DFT results

We ran r²SCAN on HgZn2Se3 (No. 9) and found that its G-modulus is 23 GPa and its Young's modulus (Y) is 62 GPa.
When MgMn2O4 (I41/amd) is calculated with r2SCAN+U, the G-modulus is 61 GPa and the Young's modulus (Y) is 161 GPa.
We ran r²SCAN on FeNiAs6 (No. 12) and found that its G-modulus is 89 GPa and its Young's modulus (Y) is 213 GPa.
When MgGa4Al7Nb3O24 (No. 8) is calculated with r²SCAN, the G-modulus is 91 GPa and the Young's modulus (Y) is 231 GPa.
When ZrNb2C3 (No. 12) is calculated with r²SCAN, the G-modulus is 204 GPa and the Young's modulus (Y) is 494 GPa.
When CuWMoO7 (No. 2) is calculated with r²SCAN, the G-modulus is 44 GPa and the Young's modulus (Y) is 106 GPa.
We ran GGA-PBEsol on TaNi4H4 (No. 87) and found that its G-modulus is 41 GPa and its Young's modulus (Y) is 115 GPa.
We ran GGA-PBEsol on Ta4ReSi3 (No. 140) and found that its G-modulus is 123 GPa and its Young's modulus (Y) is 317 GPa.